RPBE//r2SCAN+rVV10 predicts that the removal of one surface atom as AlF3(g) on Al(111) surface carrying 7.3 adsorbed fluorine atoms per nm², with no termination before adsorption (in-plane supercell area: 0.83 nm2) (remark: not checked against measurements; a rebuilt layer, which a real surface needn't reach; an upper bound) has a removal energy (at the easiest site found, with any ligands taken from the surface) of 1.28 eV. HSE06//r2SCAN+rVV10 predicts that the removal of one surface atom as SO2(g) on single layer of MoS2 in which 0.7 sulfur atoms per nm² have each been exchanged for 2 O (in-plane supercell area: 1.40 nm2) (remark: not checked against measurements; an upper bound) has a removal energy (at the easiest site found, with any ligands taken from the surface) of 4.54 eV. rev-vdW-DF2//r2SCAN+rVV10 predicts that the removal of one surface atom as Cu(g) on Cu(100) surface carrying 23.7 adsorbed hydrogen atoms per nm², with no termination before adsorption (in-plane supercell area: 1.01 nm2) (remark: not checked against measurements; a rebuilt layer, which a real surface needn't reach; an upper bound) has a removal energy (at the easiest site found, with any ligands taken from the surface) of 3.74 eV. r2SCAN+rVV10 predicts that the removal of one surface atom as LaF3(g) on rearranged form of hydroxylated hexagonal La2O3(0001), with OH, after replacing 10.0 OH per nm² by F (1.20 nm² cell) (remark: not checked against measurements; a rebuilt layer, which a real surface needn't reach; an upper bound) has a removal energy (at the easiest site found, with any ligands taken from the surface) of 6.37 eV. rev-vdW-DF2//r2SCAN+rVV10 predicts that the removal of one surface atom as SiF3(g) on Si0.5Ge0.5(100)-(2×1) bearing one H on each dimer atom, following adsorption of 2.4 HF per square nanometre (in-plane supercell area: 1.23 nm2) (remark: not checked against measurements; a rebuilt layer, which a real surface needn't reach; an upper bound; one random arrangement of the alloy) has a removal energy (at the easiest site found, with any ligands taken from the surface) of 2.97 eV. RPBE//r2SCAN+rVV10 gives the removal of one surface atom as HfBr4(g) on initially clean monoclinic HfO2(-111) with 5.3 × 10¹⁴ O atoms per cm² replaced, each by 2 Br atoms (in-plane supercell area: 1.31 nm2) (remark: not checked against measurements; a rebuilt layer, which a real surface needn't reach; an upper bound) a removal energy (at the easiest site found, with any ligands taken from the surface) of -0.17 eV. r2SCAN+rVV10 predicts that the removal of one surface atom as PF3(g) on clean InP(110) surface after uptake of 8.2 F atoms/nm² (in-plane supercell area: 1.47 nm2) (remark: not checked against measurements; a rebuilt layer, which a real surface needn't reach; an upper bound) has a removal energy (at the easiest site found, with any ligands taken from the surface) of 1.60 eV. rev-vdW-DF2//r2SCAN+rVV10 predicts that the removal of one surface atom as Ni(g) on Ni(100) surface carrying 16.7 adsorbed sulfur atoms per nm², with no termination before adsorption (in-plane supercell area: 0.96 nm2) (remark: not checked against measurements; a rebuilt layer, which a real surface needn't reach; an upper bound; its electronic state is in doubt) has a removal energy (at the easiest site found, with any ligands taken from the surface) of 4.75 eV. HSE06//r2SCAN+rVV10 gives the removal of one surface atom as ZnBr2(g) on initially bare wurtzite ZnO(10-10), after adsorbing 4.5 HBr per nm² (1.34 nm² cell) (remark: not checked against measurements; an upper bound) a removal energy (at the easiest site found, with any ligands taken from the surface) of 2.63 eV. HSE06//r2SCAN+rVV10 gives the removal of one surface atom as GeCl4(g) on initially bare Ge(100), with buckled dimers (p(2×2)), after adsorbing 12.5 Cl per nm² (1.28 nm² cell) (remark: not checked against measurements; a rebuilt layer, which a real surface needn't reach; an upper bound) a removal energy (at the easiest site found, with any ligands taken from the surface) of 1.27 eV. RPBE//r2SCAN+rVV10 gives the removal of one surface atom as TiCl(g) on initially clean (100) surface of TiN after 1.4 N per nm² have each been replaced by 3 Cl (in-plane supercell area: 0.71 nm2) (remark: not checked against measurements; an upper bound) a removal energy (at the easiest site found, with any ligands taken from the surface) of 6.39 eV. r2SCAN+rVV10 predicts that the removal of one surface atom as WF4(g) on W(110) surface carrying 4.7 adsorbed fluorine atoms per nm², with no termination before adsorption (in-plane supercell area: 0.85 nm2) (remark: not checked against measurements; an upper bound) has a removal energy (at the easiest site found, with any ligands taken from the surface) of 7.91 eV.